When monoclinic RuO(SO<sub>4</sub>) (C2/c) is calculated with r²SCAN, the current spin polarization along the optimal direction is 0.0 %, the largest altermagnetic band splitting is 0.00 eV, the average altermagnetic (AM) splitting of opposite-spin bands is 0.000 eV and the E(lowest non-altermagnetic order) − E(lowest altermagnetic order) is -0.9 meV per magnetic atom. We ran r2SCAN+U on tetragonal NiMoO<sub>4</sub> (I4<sub>1</sub>md) and found that its current spin polarization along the optimal direction is 0.0 %, its largest altermagnetic band splitting is 0.00 eV, its average altermagnetic (AM) splitting of opposite-spin bands is 0.000 eV and its E(lowest non-altermagnetic order) − E(lowest altermagnetic order) is -6.2 meV per magnetic atom.